First-principles data

- TiNb5N6 (P-6m2): optB88-vdW D(E) averaged from about 0.4 eV below to about 0.4 eV above E_F 0.278 states/eV per atom
- NbW2MoSe8 (Pmm2), -1% [001] uniaxial strain: PBE (remark: doubtful: the average over energy may be far from the value at the Fermi level itself, and can even change the other way) D(E) averaged from about 0.4 eV below to about 0.4 eV above E_F 0.270 states/eV per atom
- MnFeAu2 (Pmmm): PBE D(E) averaged from about 0.4 eV below to about 0.4 eV above E_F 0.858 states/eV per atom, maximum spin magnetic moment on a single atom 3.629 μ_B
- LuBa2Cu3O6 (P4/mmm), -2.4% biaxial strain in the (001) plane, other dimensions held: r2SCAN (remark: doubtful: the average over energy may be far from the value at the Fermi level itself, and can even change the other way) D(E) averaged from about 0.4 eV below to about 0.4 eV above E_F 0.181 states/eV per atom
- KCo2Ga9 (P6/mmm): LAK D(E) averaged from about 0.4 eV below to about 0.4 eV above E_F 0.219 states/eV per atom
- Ca3CrReSe7 (I4mm): PBE D(E) averaged from about 0.4 eV below to about 0.4 eV above E_F 0.538 states/eV per atom, spin polarization near the Fermi level 12.01 %, maximum spin magnetic moment on a single atom 3.239 μ_B
- Pd4Se3S5 (R3), (0001)-plane biaxial strain: +0.8%: PBE D(E) averaged from about 0.4 eV below to about 0.4 eV above E_F 0.601 states/eV per atom, total energy per atom referenced to zero strain 0.895 meV per atom, mean in-plane stress σ_∥ (positive = tensile) 0.934 GPa
- CoNi3Ge8 (P4/mmm): PBE D(E) averaged from about 0.4 eV below to about 0.4 eV above E_F 0.361 states/eV per atom
- NbMo2N3 (P-6m2): RPBE D(E) averaged from about 0.4 eV below to about 0.4 eV above E_F 0.438 states/eV per atom
- WMo2N3 (P63/mmc), under biaxial strain of -2.4% in the (0001) plane, other dimensions fixed: PBEsol D(E) averaged from about 0.4 eV below to about 0.4 eV above E_F 0.438 states/eV per atom, total energy per atom referenced to zero strain 33.75 meV per atom, mean in-plane stress σ_∥ (positive = tensile) -23.69 GPa
- BaSr2Nb3O9 (P4/mmm): PBEsol (remark: doubtful) D(E) averaged from about 0.4 eV below to about 0.4 eV above E_F 0.234 states/eV per atom
- TiGaAl (I41md), +1% [001] uniaxial strain: PBEsol D(E) averaged from about 0.4 eV below to about 0.4 eV above E_F 0.433 states/eV per atom, total energy per atom referenced to zero strain 0.815 meV per atom, uniaxial stress (tension positive) 1.932 GPa
- Ti2Pt2SSe7 (P3m1), sheared by +1.8% between the [1-100] and [11-20] axes: PW91 D(E) averaged from about 0.4 eV below to about 0.4 eV above E_F 0.296 states/eV per atom
- InAgO (Cmme): PBEsol+U D(E) averaged from about 0.4 eV below to about 0.4 eV above E_F 0.128 states/eV per atom
- Ti4C3Si (P63/mmc): PBEsol (remark: doubtful) D(E) averaged from about 0.4 eV below to about 0.4 eV above E_F 0.249 states/eV per atom
- Hf4Zr2CS5 (Cm): PBE D(E) averaged from about 0.4 eV below to about 0.4 eV above E_F 0.407 states/eV per atom